## EuIrZn2 in #63
r2SCAN results
density: 10.11 g/cm³
energy above competing phases: 30 meV/atom
cohesive energy: 3.49 eV/atom
states at Fermi level: 0.69 per eV per atom

## CuGa2AsSe2 in #119
r2SCAN+rVV10 results
density: 5.51 g/cm³
energy above competing phases: 13 meV/atom
cohesive energy: 3.61 eV/atom

## wurtzite InBi
HSE06+D3 results
density: 7.40 g/cm³
energy above competing phases: 83 meV/atom

## Sr2Al2O5 in #61
r2SCAN results
density: 4.18 g/cm³
energy above competing phases: 18 meV/atom
cohesive energy: 6.02 eV/atom

## Zr2Be2Hg in #127
r2SCAN results
density: 8.19 g/cm³
energy above competing phases: -47 meV/atom
cohesive energy: 4.18 eV/atom
states at Fermi level: 0.29 per eV per atom

## Ti5NbC3 in C2/m
PBEsol results
density: 5.21 g/cm³
energy above competing phases: 40 meV/atom
states at Fermi level: 0.64 per eV per atom

## Cu4Au3Al in Immm
r2SCAN results
density: 12.84 g/cm³
energy above competing phases: 14 meV/atom
cohesive energy: 3.82 eV/atom
states at Fermi level: 0.24 per eV per atom

## Ba2CaCoCr2F14 in #15
r2SCAN+U results
density: 4.58 g/cm³
energy above competing phases: -2 meV/atom

## BiSb2Te3 in #164
HSE06+D3 results
density: 7.48 g/cm³
energy above competing phases: 7 meV/atom

## Y2AgS in Cmcm
r2SCAN results
density: 5.72 g/cm³
energy above competing phases: 4 meV/atom
cohesive energy: 4.81 eV/atom
states at Fermi level: 0.49 per eV per atom

## PbZrO4 in I41/a
r2SCAN results
density: 8.24 g/cm³
energy above competing phases: 47 meV/atom
cohesive energy: 5.62 eV/atom

## CaIn2O4 in #227
r2SCAN+U results
density: 5.55 g/cm³
energy above competing phases: 16 meV/atom